DFT results

orthorhombic MgSnN2 (Pna21) by r2SCAN+rVV10 => shear modulus G 66 GPa, E-modulus 170 GPa